Calculated properties

| crystal | system | functional | remark | isotropic ¹⁷O hyperfine constant a_iso [MHz] | ¹⁷O hyperfine principal value (smallest in magnitude) [MHz] | oxygen-17 principal hyperfine parameter A of intermediate magnitude [MHz] | principal value of A(¹⁷O) with the largest magnitude [MHz] |
|---|---|---|---|---|---|---|---|
| a-InGaZnO4 (cooling rate 3 K/ps) | O atom (neighbours Ga at 1.83 Å (which has 4 O), Zn at 1.87 Å (3 O), In at 2.16 Å (4 O); 2.63 Å from the defect) at an O vacancy holding two H (charge +1; as H2; the missing O was bonded to 1 In, 1 Ga and 1 Zn; nearest metals In at 2.1 Å, Zn at 2.4 Å, Zn at 2.9 Å, Ga at 3.0 Å and Ga at 3.2 Å) | LAK on r2SCAN geometries | not checked against measurements; a learned potential made the glass; it may ionize in a larger cell; this form is never the stable one in HSE06 | -97.0 | -90.0 | -90.0 | -111 |
| amorphous In-Ga-Zn-O (In:Ga:Zn = 1:1:2) | O atom (neighbours Ga at 1.83 Å (which has 3 O), Zn at 1.94 Å (4 O), Zn at 1.97 Å (4 O); 2.73 Å from the defect) at an O vacancy (charge +1; the missing O was bonded to 1 In, 1 Ga and 2 Zn; nearest metals Zn at 1.8 Å, Ga at 1.9 Å, In at 2.2 Å, Zn at 2.4 Å and In at 3.4 Å) | LAK on r2SCAN geometries | not checked against measurements; a learned potential made the glass; it may ionize in a larger cell; this form is never the stable one in HSE06 | -50.6 | -39.6 | -39.9 | -72.4 |
| amorphous Ga-Zn-O with Ga:Zn = 1:5 | O atom (neighbours Ga at 1.82 Å (which has 3 O), Zn at 1.93 Å (4 O), Zn at 2.09 Å (4 O); 2.88 Å from the defect) at an O vacancy (charge +1; the missing O was bonded to 1 Ga and 3 Zn; nearest metals Ga at 1.7 Å, Zn at 1.9 Å, Zn at 2.2 Å, Zn at 2.7 Å and Zn at 3.3 Å) | LAK on r2SCAN geometries | not checked against measurements; a learned potential made the glass; the structure isn't a minimum in HSE06; this form is never the stable one in HSE06 | -30.3 | -15.7 | -16.1 | -59.2 |
| amorphous In-Ga-O with In:Ga = 2:1 | O atom (neighbours Ga at 1.97 Å (which has 5 O), In at 2.09 Å (6 O), In at 2.10 Å (5 O); 3.15 Å from the defect) at an O vacancy (charge +1; the missing O was bonded to 3 In; nearest metals In at 1.9 Å, In at 2.1 Å, In at 2.3 Å, In at 3.4 Å and In at 3.4 Å) | HSE06 on r2SCAN geometries | not checked against measurements; a learned potential made the glass; this form is never the stable one in HSE06 | -55.6 | -42.0 | -42.6 | -82.1 |